Computed values

TiZrSe2S2 (space group P2/m) ((100) plane strained biaxially by +0.75%) was studied in HSE06+D3, where its calculated band gap equals 0.84 eV.
Within DFT (PBEsol), UPdAu4 (space group F-43m) is found to have a calculated band gap of 0.00 eV.
Within LC-ωPBE, SiS (space group Imma) is found to have a calculated band gap of 5.56 eV.
Within r2SCAN meta-GGA, PbInTlCaCl6 (space group R3) (in the unit cell of CaTlInPbBr6) is found to have a calculated band gap of 3.81 eV.
Within SCAN0, CuFeBr2I2 (space group P1) (+2% biaxial strain in the (010) plane, other dimensions held) (remark: doubtful: the step to a band edge, which was taken from another method's bands, may not hold here) is found to have a calculated band gap of 2.90 eV.
VLiSe2 (space group R3m) ((0001) plane strained biaxially by -0.75%) was studied in HSE06 hybrid DFT, where its calculated band gap equals 0.95 eV.
Si3Ge5O16 (space group P1) was studied in vdW-DF2, where its calculated band gap equals 3.80 eV.
Within r²SCAN+D3(BJ), Se (space group Cmme) (P = 4.5 GPa) (remark: doubtful: the cell's symmetry or starting geometry may have kept it from a lower structure) is found to have a calculated band gap of 0.00 eV. In the lab, Se (P3121) at ambient pressure shows a band gap of 1.74 eV.
Within r²SCAN+D3(BJ), C6H6IP (space group P21/m) (ε_[010] = -0.8%, uniaxial) is found to have a calculated band gap of 2.81 eV.
ZnPt4Mn (space group P4/mmm) was studied in HSE06 hybrid DFT (remark: not the ground state), where its calculated band gap equals 0.00 eV.
BiFePb2O6 (space group Fm-3m) was studied in PBEsol+SOC, where its calculated band gap equals 0.00 eV.
Ba2PbAsBi (space group Cmc21) (in the unit cell of Ba2HgAsBi) was studied in HSE06 hybrid DFT, where its calculated band gap equals 0.23 eV.
Y2TeS (space group P63/mmc) was studied in HSE06 hybrid DFT, where its calculated band gap equals 0.00 eV.
Within PBEsol+D3(BJ), AuCaAs (space group P-62m) is found to have a calculated band gap of 0.00 eV.
Within HSE06 hybrid DFT, ZrNa2SeO6 (space group R-3) ((0001) plane strained biaxially by +2%) is found to have a calculated band gap of 3.55 eV.
H2InCl5 (space group P1) (on the lattice of H2GaCl5) was studied in RS-DDH, where its calculated band gap equals 6.85 eV.
Within WC, KIBr6 (space group P-1) is found to have a calculated band gap of 1.74 eV.
SnZrSi4CGe5 (space group R3) was studied in DFT-LDA, where its calculated band gap equals 0.00 eV.
Within DFT (PBEsol), Co2Pt4AuCu (space group P4mm) is found to have a calculated band gap of 0.00 eV.
TaSe2 (space group Fmm2) ((010) plane strained biaxially by -1%) was studied in HSE06+D3(BJ), where its calculated band gap equals 0.00 eV. Measurements on unstrained TaSe2 (2H, P63/mmc) find a band gap of 0 eV (a metal, no gap).
Sr3As2 (space group Immm) was studied in optB88-vdW (remark: doubtful: the gap is so narrow that the bands may be crossed or inverted), where its calculated band gap equals 0.11 eV.
Within mBEEF, ZrVSi2O7 (space group C2) (no spin) is found to have a calculated band gap of 0.00 eV.
Within r2SCAN meta-GGA, Fe3MnLa2As4 (space group P-4m2) (remark: not the ground state) is found to have a calculated band gap of 0.00 eV.
YNaK2Cl6 (space group R-3) ((0001) plane strained biaxially by -3%) was studied in GLLB-SC, where its calculated band gap equals 9.16 eV.